Calculated properties

HSE06+D3 predicts that TlLaI (R$\bar{3}$m, no. 166) has a net magnetic moment of 0.00 μB per atom.
r²SCAN predicts that CaAs$_2$O$_6$ (P6$_3$/mcm, no. 193) has a net magnetic moment of 0.00 μB per atom.
r²SCAN gives Mn$_6$SbO$_{12}$ (R$\bar{3}$, no. 148) a net magnetic moment of 0.00 μB per atom.
r²SCAN+rVV10 predicts that NbZn$_2$Ga (P4/mmm, no. 123) has a net magnetic moment of 0.00 μB per atom.
r²SCAN predicts that YSbO$_4$ (P4/nbm, no. 125) has a net magnetic moment of 0.00 μB per atom.
r²SCAN predicts that Ce3S4 (I-43d) has a net magnetic moment of 0.57 μB per atom.
r²SCAN gives Sr$_5$Ir$_6$O$_{18}$ (Im$\bar{3}$, no. 204) a net magnetic moment of 0.00 μB per atom.
r²SCAN+rVV10 predicts that LiSr$_4$CuO$_4$(CO$_3$)$_2$ (I$\bar{4}$2m, no. 121) has a net magnetic moment of 0.00 μB per atom.
r²SCAN predicts that Sc$_3$AuO (I4/mcm, no. 140) has a net magnetic moment of 0.00 μB per atom.
r²SCANh gives HfVO4 (P2/c) (remark: the magnetic order is undecided) a net magnetic moment of 0.00 μB per atom.
r²SCAN gives CuCd$_2$GaS$_4$ (Cm, no. 8) a net magnetic moment of 0.00 μB per atom.
r²SCAN predicts that trimanganese tellurate (R$\bar{3}$, no. 148) has a net magnetic moment of 0.00 μB per atom.